DFT results

Compound, Symmetry, System, observed, Theory, Remark, Result
IrRhP2S2, P21, -, -, PBEsol, -, total (electronic + ionic) dielectric constant 19.2
Ti3LiAl2, Cmmm, -, -, PET-OMAD-S (machine-learned potential), -, ΔHf -0.14 eV atom⁻¹
CaCd2ZnSe4, R3m, -, -, LDA, -, volume 27.4 Å³ per atom
LaNiO2, P4/mmm, -3% biaxial strain in the (100) plane, -, HSE06, doubtful; without LO-TO splitting, highest phonon wavenumber at q = 0 (without LO–TO splitting) 650 cm^-1
HgZnSSe, R3m, -0.5% biaxial strain in the (0001) plane, -, optPBE-vdW, -, softest optical mode frequency at q = 0 (negative if unstable) 17.31 cm^-1
InAlPAs, P3m1, at 1 GPa, -, r²SCAN, -, (V − V0)/V0 -1.340 %
Ti2RhPtGa2, P-6m2, +2.4% biaxial strain in the (0001) plane, -, SevenNet-l3i5 (machine-learned potential), without LO-TO splitting, highest phonon wavenumber at q = 0 (without LO–TO splitting) 211 cm^-1
Zr2HfNbSe8, C2/m, -1% biaxial strain in the (100) plane, -, rVV10, without LO-TO splitting, highest phonon wavenumber at q = 0 (without LO–TO splitting) 248 cm^-1
CoRh3Si8, P422, -, -, SevenNet-l3i5 (machine-learned potential), -, ΔHf -0.44 eV atom⁻¹
Cs2TlVSe4, I-42m, -, -, MACE-MPA-0 (machine-learned potential), -, ΔHf -0.90 eV atom⁻¹
Sn4TeSeS6, R3m, -, -, PBEsol+D3(BJ), -, isotropic aggregate VS 2.212 km/s; θD from the mean sound velocity 255.7 K
MgOCl, C2/m, -, -, r2SCAN+D3(BJ), -, calculated electronic band gap 3.03 eV
PoAlGaS4, I-4, -, -, r²SCAN, -, average electron effective mass 0.46 mₑ
MnTe, P63mc, on the lattice of CdTe, -, HSE06, -, mean nearest-neighbour distance 2.840 Å; Mn-site bond length averaged over the 4 nearest neighbours 2.843 Å
SbAl3P4, P3m1, -, -, r²SCAN, without LO-TO splitting, highest phonon wavenumber at q = 0 (without LO–TO splitting) 450 cm^-1
Ca2HfVSb4, P2/m, -, -, PBEsol, -, net spin moment 0.20 μB/atom
MgSc3C, Pm-3m, -, -, LDA, -, "VRH Poisson's ratio 0.252; speed of sound (longitudinal, polycrystalline) 7.401 km/s; isotropic aggregate VS 4.264 km/s; θD from the mean sound velocity 533.6 K"
Cd3ZnSe3Te, Cm, +1.5% uniaxial strain along [100], -, HSE06, -, "calculated direct gap Eg,dir 1.274 eV; E(ε) − E(0) 1.019 meV atom⁻¹; stress along the uniaxial loading direction (positive for tension) 0.756 GPa"
ZrPd2Zn, P63/mmc, -, -, r2SCAN+rVV10, -, volume 16.8 Å³ per atom
MgAuAs, P63mc, -, -, PBEsol, -, volume 19.1 Å³ per atom
Pd3Si, C2/m, -, Pd3Si (Pnma): formation enthalpy -253 kJ/mol (298 K), r²SCAN, -, ΔHf -0.54 eV atom⁻¹
Cu2CdPbS2Se2, Fmm2, -, -, LAK, -, electronic DOS in a window of about ±0.2 eV centered on the Fermi energy 0.207 states/eV per atom
Sn2Si2Ge3C, Cmm2, -, -, OFR2, -, electronic DOS in a window of about ±0.4 eV centered on the Fermi energy 0.153 states/eV per atom; mixing energy relative to Sn2Si5C and Sn2Ge5C in the Cmm2 structure -27.75 meV atom⁻¹
Ag2Al2Se2TeS, P1, -, -, rev-vdW-DF2, -, mixing energy relative to AgAlSeTe and AgAlSeS in the Cc structure 8.732 meV atom⁻¹